Computed values

Within HSE06, carbon incorporated on the nitrogen sublattice (C(N)) in Th3P4-type Zr3N4 is found to have an ε(1-/1+) − Ev of 0.80 eV and an Ec − ε(1-/1+) of 0.76 eV. A lithium interstitial (Li(i)) in Li2MgSi (P-43m, no. 215) (at the chemical potential limit most favorable to the defect) was studied in r2SCAN with HSE06 band edges, where its E_form at the VBM (q = +1) equals 1.58 eV and its E_form at the VBM (q = 0) equals 2.06 eV. Within r2SCAN+rVV10, a neutral vacancy on the sulfur sublattice (V(S)) in orthorhombic PdS2 (S-rich) is found to have a ΔEf of 2.08 eV. Within r²SCAN, a chemically disordered alloy of Hf0.75Zr0.25 (P63/mmc, no. 194) is found to have a ΔH_mix of 2.4 meV/atom, a solid-solution interaction parameter W of 0.013 eV per shared site, a volumetric mass density of 11.49 g/cc and a volume in excess of the Vegard's law prediction of 0.0 %. AgZn2AlS4 (I-42m, no. 121) was studied in r²SCAN, where its formation energy relative to the convex hull equals 13 meV/atom, its cohesive energy equals 3.59 eV per atom and its volumetric mass density equals 4.01 g/cc. Within r2SCAN+U, the (100) surface plane of trirutile-type NiTa2O6 (outermost layer 3 O, subsurface NiTa2) is found to have a surface energy σ of 1.34 J m-2. c-BN was studied in r²SCAN, where its formation energy relative to the convex hull equals 59 meV/atom, its cohesive energy equals 6.81 eV per atom and its volumetric mass density equals 3.50 g/cc. In the lab, it shows a cohesive energy of 6.8 eV per atom (zincblende) and a density of 3.47 g/cm³ (zinc blende (c-BN)). Within r2SCAN with HSE06 band edges, lithium incorporated on the zinc sublattice (Li(Zn)) in brannerite-type ZnV2O6 (C2/m, no. 12) (at the chemical potential limit most favorable to the defect) is found to have an E_form at the VBM (q = +3) of -0.34 eV, an E_form at the VBM (q = +2) of -0.27 eV and an E_form at the VBM (q = -1) of 2.55 eV.